Calculated properties

| compound | space group | method | AFQMC cohesive energy density [eV/Å³] |
|---|---|---|---|
| AlGaCu2S4 | #82 | derived from r2SCAN and from AFQMC on cohesion (with the RPA's size correction) | 0.223 |
| chalcopyrite BeSiN2 | I-42d | derived from r2SCAN and from AFQMC on cohesion (with the RPA's size correction) | 0.709 |
| β-AlGaO3 | - | derived from r2SCAN and from AFQMC on cohesion (with the RPA's size correction) | 0.579 |
| AlYO3 | #74 | derived from r2SCAN and from AFQMC on cohesion (with the RPA's size correction) | 0.682 |
| BeCN2 | #14 | derived from r2SCAN and from AFQMC on cohesion (with the RPA's size correction) | 0.764 |
| Li5InO4 | Pmmn | derived from r2SCAN and from AFQMC on cohesion (with the RPA's size correction) | 0.388 |